Calculations on a single Zn-for-Rh substitution in the uppermost atomic plane of Rh(111) with rev-vdW-DF2 yield a Δz of Zn from the topmost clean-surface atoms (positive outward) of 0.17 Å, an off-center displacement of Zn of 0.17 Å, a distance between Zn and the closest Rh atom of 2.71 Å, a Bader charge of the zinc atom of 0.36 e and a max. host atom displacement of 0.02 Å.
With rev-vdW-DF2, we obtain for substitutional Zn at the Ru site 2.2 Å below the Ru/Si-terminated (110) surface of CsCl-type RuSi a Δz of Zn from the topmost clean-surface atoms (positive outward) of -2.08 Å, an off-center displacement of Zn of 0.13 Å, a distance between Zn and the closest Si atom of 2.60 Å, a distance between Zn and the closest Ru atom of 2.68 Å, a Bader charge of the zinc atom of 0.29 e and a max. host atom displacement of 0.32 Å.
Calculations on one zinc atom incorporated on the aluminum sublattice of RhAl at 2.2 Å below the Al/Rh-terminated (110) face with rev-vdW-DF2 yield a Δz of Zn from the topmost clean-surface atoms (positive outward) of -2.22 Å, an off-center displacement of Zn of 0.03 Å, a distance between Zn and the closest Rh atom of 2.54 Å, a distance between Zn and the closest Al atom of 2.96 Å, a Bader charge of the zinc atom of 0.39 e and a max. host atom displacement of 0.04 Å.
Calculations on Al-terminated Al₃Ti(110) with one Ti atom 4.0 Å below the surface replaced by Zn with rev-vdW-DF2 yield a Δz of Zn from the topmost clean-surface atoms (positive outward) of -3.72 Å, an off-center displacement of Zn of 0.31 Å, a distance between Zn and the closest Al atom of 2.72 Å, a Bader charge of the zinc atom of -0.53 e and a max. host atom displacement of 0.26 Å.
Calculations on Zn in place of one Mo atom 2.5 Å below the Mo(111) surface with rev-vdW-DF2 yield a Δz of Zn from the topmost clean-surface atoms (positive outward) of -2.52 Å, an off-center displacement of Zn of 0.07 Å, a distance between Zn and the closest Mo atom of 2.62 Å, a Bader charge of the zinc atom of -0.10 e and a max. host atom displacement of 0.10 Å.
Calculations on Sc-terminated ScSi(010) with one Si atom 5.4 Å below the surface replaced by Zn (axes c < a < b) with rev-vdW-DF2 (remark: run without spin, though it may be magnetic) yield a Δz of Zn from the topmost clean-surface atoms (positive outward) of -5.36 Å, an off-center displacement of Zn of 0.03 Å, a distance between Zn and the closest Si atom of 2.44 Å, a distance between Zn and the closest Sc atom of 2.77 Å, a Bader charge of the zinc atom of -1.12 e and a max. host atom displacement of 0.04 Å.
With rev-vdW-DF2, we obtain for a single Zn-for-Cu substitution in the uppermost atomic plane of Cu(111) a Δz of Zn from the topmost clean-surface atoms (positive outward) of 0.17 Å, an off-center displacement of Zn of 0.17 Å, a distance between Zn and the closest Cu atom of 2.56 Å, a Bader charge of the zinc atom of 0.18 e and a max. host atom displacement of 0.01 Å.
With rev-vdW-DF2, we obtain for Zn in place of one Si atom 4.4 Å below the Si-terminated C54-TiSi2(111) surface (axes a < b < c) (remark: the clean surface is partly reconstructed) a Δz of Zn from the topmost clean-surface atoms (positive outward) of -4.37 Å, an off-center displacement of Zn of 0.03 Å, a distance between Zn and the closest Si atom of 2.45 Å, a distance between Zn and the closest Ti atom of 2.60 Å, a Bader charge of the zinc atom of -0.23 e and a max. host atom displacement of 0.12 Å.